Simulation summary

| Formula | Case | Functional | Remark | Result |
|---|---|---|---|---|
| Si vacancy with added 2 H near the interface of pseudomorphic Si0.5Ge0.5 on Si(001) | 3.4 Å into the Si from interface 1 | r2SCAN meta-GGA | one site in one model; this method missed its lab check | Si-H bond length, charge state 0 1.478 Å; ω_e of the Si-H stretch, charge state 0 2224 1/cm; Si-H stretching-mode wavenumber including anharmonicity, charge state 0 2142 1/cm; harmonic ω(Si-D) at charge state 0 1600 1/cm; anharmonic Si-D stretching frequency, charge state 0 1558 1/cm |
| an O vacancy with added H near the interface of Al2O3 on 4H-SiC(0001) | 0.8 Å into the amorphous Al2O3 from interface 1, the Si face, (0001), of 4H-SiC against Al2O3 | r2SCAN meta-GGA | one site in one model; this method missed its lab check | Si-H bond length, charge state +1 1.528 Å; ω_e of the Si-H stretch, charge state +1 1950 1/cm; Si-H stretching-mode wavenumber including anharmonicity, charge state +1 1880 1/cm; harmonic ω(Si-D) at charge state +1 1403 1/cm; anharmonic Si-D stretching frequency, charge state +1 1366 1/cm |
| Si vacancy with added H near the interface of HfSiO4 on Si(001) | 3.1 Å into the Si from interface 1, the upper (001) face of Si against HfSiO4 | r2SCAN meta-GGA | one site in one model; this method missed its lab check | Si-H bond length, charge state 0 1.506 Å; ω_e of the Si-H stretch, charge state 0 2063 1/cm; Si-H stretching-mode wavenumber including anharmonicity, charge state 0 1974 1/cm; harmonic ω(Si-D) at charge state 0 1484 1/cm; anharmonic Si-D stretching frequency, charge state 0 1438 1/cm |